Simulation summary

| Compound | Space group | System | Functional | Remark | Result |
|---|---|---|---|---|---|
| ordered Si0.625Ge0.375O2 | P1 | - | DFT-HSE06 | doubtful: it includes the strain energy of another functional's geometry | formation energy referenced to the C2/c phases of SiO2 and GeO2 5.187 meV per atom |
| Sc2SbTe | R-3m | neutral Te-on-Sc antisite, 28-atom cell, from the pure elements | OFR2 | doubtful: it includes the strain energy of another functional's geometry | defect formation energy 2.9 eV |
| Ni8Ga2Sb (001) | C2/m | d_slab = 16.4 Å | DFT-r2SCAN | - | surface energy 2.1 J m-2 |
| Ba2SrTi3O9 | Cmm2 | neutral Ba vacancy, 30-atom cell, from the pure elements | DFT (LDA) | doubtful: it includes the strain energy of another functional's geometry | defect formation energy 9.6 eV |
| yttrium zirconate | C2/m | nitrogen substitutional on oxygen (N_O) (4-fold site), site fraction 1/21 | DD-RSH-CAM | doubtful | theoretical maximum bandgap in the neighbourhood of the Fermi energy 4.280 eV |
| SrIrSi (100) | P4/nmm | d_slab = 8.2 Å | DFT-r2SCAN | - | WF 3.2 eV |
| trinickel phosphide | - | (001)-oriented film, ~10 Å thick, outermost Ni replaced by Pt | DFT-PBEsol | - | WF 4.7 eV |
| RhBiS2 | R-3m | - | N12 | - | electronic DOS in a window of about ±0.4 eV centered on the Fermi energy 0.241 states/eV per atom |
| PdPt7Zn3 | Cm | - | PET-OMAD-S (machine-learned potential) | - | E_f -0.3 eV atom⁻¹ |
| Cs2In2As2O (010) | C2/m | d_slab = 10.8 Å | DFT-HSE06 | - | theoretical bandgap 1.5 eV |
| LaRuGe | P4/nmm | neutral missing ruthenium atom (V_Ru), supercell size: 24 atoms | DFT-HSE06 | - | electronic DOS in a window of about ±0.4 eV centered on the Fermi energy 0.593 states/eV per atom |
| Co7Pt | Fm-3m | palladium substitutional on platinum (Pd_Pt), site fraction 1/4 | DFT-r2SCAN | - | electronic DOS in a window of about ±0.4 eV centered on the Fermi energy 0.847 states/eV per atom; DOS spin polarization near EF -71.24 %; net μ_spin per cell 54.55 μ_B; max. atomic spin moment ms 2.004 μ_B |
| V3TeSe | Cmcm | - | PBEsol+DMFT | - | theoretical bandgap 0.0 eV |
| Sn5Ge3O8 | Pmm2 | sheet, 2 layers | DFT-r2SCAN | doubtful | conduction band minimum below the vacuum level 3.9 eV |
| La5As4Bi | R-3m | (11-20) surface, 4.4 Å film | DFT-PBEsol | - | theoretical bandgap 0.9 eV |
| Rb2NaRhBr6 | - | (10-10)-oriented film, thickness t ≈ 13 Å (ordered-cell indices), Cs substitution at the outermost Rb sites | DFT-PBEsol | - | conduction band minimum below the vacuum level 3.5 eV |
| Ba3Ga2 | P4/mbm | neutral interstitial gallium (Ga_i), 30-atom simulation cell, Ba-rich chemical potentials | DFT-PBEsol | - | defect formation energy 0.5 eV |
| SrUSe2O8 | P-1 | fluorine substitutional on oxygen (F_O) (site 5 of 8), site fraction 1/16 | DFT-r2SCAN | - | net μ_spin per cell 0.999 μ_B; max. atomic spin moment ms 0.397 μ_B |
| A15 V3Pd | Pm-3n | Fe substituting for Pd, 1 in 8 | DFT-r2SCAN | - | unit cell dimension a 4.761 Å; doped-site bond distance d_avg, averaged over the 12 nearest neighbours 2.591 Å; change in cell volume per atom -1.247 % |
| chalcopyrite magnesium silicon arsenide | I-42d | iron substitutional on silicon (Fe_Si), site fraction 1/8 | DFT (LDA) | doubtful: it includes the strain energy of another functional's geometry | substitution energy 2.1 eV |
| neptunium tetrachloride (110) | I41/amd | d_slab = 14.5 Å | DFT-r2SCAN | - | ionization potential (IP) 7.6 eV |
| CaMgIn (001) | Pnma | d_slab = 4.4 Å | DFT-r2SCAN | - | theoretical bandgap 0.0 eV |
| ordered Ge0.75Si0.25 | Pmc21 | neutral silicon-on-germanium antisite (Si_Ge) (site 3 of 3), 32-atom simulation cell, Ge-rich chemical potentials | MS1 | doubtful: it includes the strain energy of another functional's geometry | defect formation energy -0.1 eV |
| 1T-titanium disulfide | - | bromine substitutional on sulfur (Br_S), doped with 12.5% bromine | rVV10 | - | electronic DOS in a window of about ±0.4 eV centered on the Fermi energy 0.551 states/eV per atom |